AlH3(N(CH3)3) adsorbed on Al-terminated θ-CuAl2(001) precovered with 3.3 (Cp) per nm², 1.83 nm² cell
functional: rev-vdW-DF2
remark: the surface itself rearranges; an adsorbed state may be short-lived; the search may have missed a lower arrangement of the layer
shortest Al-Cu distance (adsorbate Al, surface Cu): 2.64 Å
nearest-neighbour distance from adsorbate Al to surface Al: 2.73 Å
shortest H-Al distance (adsorbate H, surface Al): 1.75 Å
d_Al–N of the adsorbed species: 2.11 Å
d_C–N of the adsorbed species: 1.48 Å
longest Al-H bond length in the adsorbate: 1.81 Å

Al(iPr-amd)(C2H5) adsorbed on Al/Cu-terminated η2-CuAl(001) (axes b < c < a), iPr-amd: N,N'-diisopropylacetamidinate
functional: rev-vdW-DF2
shortest Al-Cu distance (adsorbate Al, surface Cu): 2.40 Å
nearest-neighbour distance from adsorbate Al to surface Al: 2.88 Å
shortest C-Al distance (adsorbate C, surface Al): 2.10 Å
shortest N-Al distance (adsorbate N, surface Al): 2.01 Å
longest Al-C bond length in the adsorbate: 2.53 Å
maximum C–C bond distance in the adsorbate: 1.54 Å